First-principles data

* Na$_2$YCO$_3$F$_3$ (Pbca, #61): r2SCAN shifted to the HSE06 gap a-axis refractive index at 589 nm 1.49, refractive index for 589 nm light polarised parallel to the b-axis 1.57, n$_c$(589 nm) 1.57
* TmAl3(BO3)4 (R32): r2SCAN shifted to the HSE06 gap refractive index at 589 nm (E ⊥ c) 1.75, n$_c$(589 nm) 1.68
* BiAu$_2$Na$_4$P (Amm2, #38): r2SCAN shifted to the HSE06 gap a-axis refractive index at 589 nm 2.59, refractive index for 589 nm light polarised parallel to the b-axis 3.25, n$_c$(589 nm) 4.84
* ThPbTl$_2$S$_4$ (P2/m, #10): r2SCAN shifted to the HSE06 gap+SOC refractive index n for 589 nm light polarised at 35° to the c axis 3.23, 589 nm refractive index along an indicatrix axis inclined at 53° to a 3.41, refractive index for 589 nm light polarised parallel to the b-axis 3.48
* MgBa$_2$O$_3$ (C2/c, #15): r2SCAN shifted to the HSE06 gap a-axis refractive index at 589 nm 1.91, n$_c$(589 nm) 1.92, refractive index for 589 nm light polarised parallel to the b-axis 1.92
* Mo$_2$AcRbO$_7$ (P4/mmm, #123): r2SCAN+U shifted to the HSE06 gap refractive index at 589 nm (E ⊥ c) 2.35, n$_c$(589 nm) 2.30
* Nb3IBr7 (P3m1): r2SCAN+rVV10 shifted to the HSE06 gap refractive index at 589 nm (E ⊥ c) 2.54, n$_c$(589 nm) 2.37
* KMn(HCO$_2$)$_3$ (C2/c, #15): r2SCAN+U shifted to the HSE06 gap 589 nm refractive index along an indicatrix axis inclined at 33° to a 1.51, refractive index n for 589 nm light polarised at 37° to the c axis 1.60, refractive index for 589 nm light polarised parallel to the b-axis 1.62
* N$_2$H$_8$CrO$_4$ (C2/m, #12): r2SCAN+rVV10 shifted to the HSE06 gap refractive index n for 589 nm light polarised at 15° to the c axis 1.87, refractive index for 589 nm light polarised parallel to the b-axis 1.88, 589 nm refractive index along an indicatrix axis inclined at 10° to a 1.89; vs expt.: refractive index = 1.787 (at 589 nm, greatest principal value)
* CrLiP$_2$S$_6$ (C2/c, #15): r2SCAN+rVV10 shifted to the HSE06 gap refractive index n for 589 nm light polarised at 8° to the c axis 2.42, refractive index at 589 nm nearly normal to the bc plane 2.56, refractive index for 589 nm light polarised parallel to the b-axis 2.69
* Na2TiPoO6 (R3): r2SCAN shifted to the HSE06 gap refractive index at 589 nm (E ⊥ c) 2.31, n$_c$(589 nm) 1.97
* HgCaO$_2$ (R$\bar{3}$m, #166): r2SCAN shifted to the HSE06 gap refractive index at 589 nm (E ⊥ c) 1.93, n$_c$(589 nm) 2.30
* Rh$_2$PdK$_2$O$_6$ (C2/m, #12): r2SCAN shifted to the HSE06 gap refractive index at 589 nm normal to the ab plane 2.19, refractive index for 589 nm light polarised parallel to the b-axis 3.10, a-axis refractive index at 589 nm 3.11
* RuBa$_2$OF$_6$ (Cc, #9): r2SCAN shifted to the HSE06 gap (remark: The value of refractive_index_at_long_wavelengths lies beyond what a crystal can have, so it's doubtful) n$_c$(589 nm) 0.09, refractive index at 589 nm normal to the bc plane 1.71, refractive index for 589 nm light polarised parallel to the b-axis 1.72
* BiI$_2$F (Immm, #71): r2SCAN+rVV10 shifted to the HSE06 gap a-axis refractive index at 589 nm 3.04, refractive index for 589 nm light polarised parallel to the b-axis 1.95, n$_c$(589 nm) 2.90
* InCoBa$_2$O$_5$ (P2$_1$, #4): r2SCAN+U shifted to the HSE06 gap refractive index n for 589 nm light polarised at 4° to the c axis 2.06, refractive index for 589 nm light polarised parallel to the b-axis 2.06, refractive index at 589 nm nearly normal to the bc plane 2.11
* AgNaAs$_2$O$_6$ (C2/c, #15): r2SCAN shifted to the HSE06 gap refractive index n for 589 nm light polarised at 6° to the c axis 1.78, refractive index for 589 nm light polarised parallel to the b-axis 1.81, refractive index at 589 nm nearly normal to the bc plane 1.84
* CsLiCeTe3 (P21/m): r2SCAN+rVV10 shifted to the HSE06 gap 589 nm refractive index along an indicatrix axis inclined at 8° to a 2.67, refractive index approximately perpendicular to (001) at a wavelength of 589 nm 3.01, refractive index for 589 nm light polarised parallel to the b-axis 3.34
* rhombohedral Cr₂VMoO₆ (R3): r2SCAN+U shifted to the HSE06 gap refractive index at 589 nm (E ⊥ c) 2.48, n$_c$(589 nm) 2.49
* LaGeSbO$_6$ (P312, #149): r2SCAN shifted to the HSE06 gap refractive index at 589 nm (E ⊥ c) 1.90, n$_c$(589 nm) 1.89
* Mn2Te3O8 (C2/c): r2SCAN+U shifted to the HSE06 gap 589 nm refractive index along an indicatrix axis inclined at 37° to a 1.99, refractive index for 589 nm light polarised parallel to the b-axis 2.01, refractive index n for 589 nm light polarised at 29° to the c axis 2.12
* C$_7$H$_7$Cl$_2$CuN$_7$ (P$\bar{1}$, #2): r2SCAN+rVV10 shifted to the HSE06 gap refractive index n for 589 nm light polarised at 51° to the c axis 1.66, refractive index n at 42° from [010] (λ = 589 nm) 1.86, 589 nm refractive index along an indicatrix axis inclined at 38° to a 1.93
* Tl$_3$I$_2$Br (Immm, #71): r2SCAN shifted to the HSE06 gap+SOC a-axis refractive index at 589 nm 2.70, refractive index for 589 nm light polarised parallel to the b-axis 2.69, n$_c$(589 nm) 2.70
* dysprosium tungstate (C2/c, #15): r2SCAN shifted to the HSE06 gap refractive index for 589 nm light polarised parallel to the b-axis 2.04, 589 nm refractive index along an indicatrix axis inclined at 33° to a 2.08, refractive index n for 589 nm light polarised at 52° to the c axis 2.11
* C$_{10}$H$_8$CdCl$_2$N$_2$ (C2/c, #15): r2SCAN+rVV10 shifted to the HSE06 gap refractive index n for 589 nm light polarised at 22° to the c axis 1.64, refractive index for 589 nm light polarised parallel to the b-axis 1.95, 589 nm refractive index along an indicatrix axis inclined at 41° to a 2.16
* HP-VPP: r2SCAN+U shifted to the HSE06 gap a-axis refractive index at 589 nm 1.83, refractive index for 589 nm light polarised parallel to the b-axis 1.78, n$_c$(589 nm) 2.08
* C$_{20}$H$_{34}$N$_4$O$_8$Pd (P$\bar{1}$, #2): r2SCAN+rVV10 shifted to the HSE06 gap refractive index n for 589 nm light polarised at 34° to the c axis 1.61, 589 nm refractive index along an indicatrix axis inclined at 18° to a 1.71, refractive index n for 589 nm light polarised at 57° to the c axis 1.71
* BaB2S4 (P21/c): r2SCAN shifted to the HSE06 gap 589 nm refractive index along an indicatrix axis inclined at 55° to a 2.26, refractive index n for 589 nm light polarised at 35° to the c axis 2.29, refractive index for 589 nm light polarised parallel to the b-axis 2.32
* Cs2Cu3ZrF12 (P21/m): r2SCAN shifted to the HSE06 gap 589 nm refractive index along an indicatrix axis inclined at 33° to a 1.48, refractive index for 589 nm light polarised parallel to the b-axis 1.54, refractive index n for 589 nm light polarised at 38° to the c axis 1.56
* RuMnTlO$_6$ (P312, #149): r2SCAN shifted to the HSE06 gap refractive index at 589 nm (E ⊥ c) 3.64, n$_c$(589 nm) 3.27
* KHgInF6 (P-31c): r2SCAN shifted to the HSE06 gap refractive index at 589 nm (E ⊥ c) 1.50, n$_c$(589 nm) 1.46
* BaMg$_2$B$_2$O$_6$ (P$\bar{1}$, #2): r2SCAN shifted to the HSE06 gap refractive index n for 589 nm light polarised at 43° to the c axis 1.58, 589 nm refractive index along an indicatrix axis inclined at 34° to a 1.63, refractive index n at 12° from [010] (λ = 589 nm) 1.63